DFT results

monoclinic hafnia [P2_1/c, no. 14], La replacing Hf (La_Hf), charge +2, spin 3/2, about C1 symmetry, nucleus: O with 3 Hf at 2.13 to 2.28 Å and 1 O at 2.37 Å, with the most spin
functional: PBEsol on HSE06 geometries
remark: a lower, rearranged state exists
isotropic ¹⁷O hyperfine coupling a: -6.48 MHz
axial ¹⁷O hyperfine coupling b (A∥ = a + 2b): -24.7 MHz
quadrupole coupling eQVzz/h of ¹⁷O: -7.82 MHz
net spin on the atom (in its Voronoi cell): 0.506 electrons

α-quartz silicon dioxide [P3_221, no. 154], N–B complex (N_O–B_Si), charge -1, spin 1/2, about C1 symmetry, nucleus: O with 2 Si at 1.60 to 1.63 Å, 2.73 Å from the atom with the most spin, the lower in isotropic coupling's size of 2 such
functional: r2SCAN on HSE06 geometries
remark: in a test radical the isotropic part was over 25% off the all-electron value
isotropic ¹⁷O hyperfine coupling a: -4.20 MHz
axial ¹⁷O hyperfine coupling b (A∥ = a + 2b): -1.24 MHz